Simulation summary

Within ωB97M(2) with measured sublimation enthalpies, the reaction Pt(MeCp)(CH3)3(g) + 3/4 HCHO(g) → Pt(s) + cyclo[C(CH2)CHCHCHCH](g) + 3/2 C2H2(g) + 3/4 CO(g) + 17/4 H2(g) (remark: the same calculation in ωB97M-V missed its lab check) is found to have a heat of reaction at 298 K (ΔH) of 4.25 eV.

the reaction 1/2 [RhCl(PF3)2]2(g) + 1/3 AlH3(N(CH3)3)(g) → Rh(s) + 1/3 AlCl3(g) + 1/3 N(CH3)3(g) + 2 PF3(g) + 1/2 H2(g) was studied in ωB97M(2) with measured sublimation enthalpies (remark: the same calculation in ωB97M-V missed its lab check), where its heat of reaction at 298 K (ΔH) equals 0.20 eV.

Within ωB97M-V with measured sublimation enthalpies and rev-vdW-DF2's formation energy of the solid, the reaction 1/3 Ru3(CO)12(g) + 3/2 AlH(CH3)2(g) → RuAl(s) + 1/2 Al(CH3)3(g) + 4 CO(g) + 3/2 CH4(g) (remark: this method missed its lab check) is found to have a heat of reaction at 298 K (ΔH) of -1.30 eV.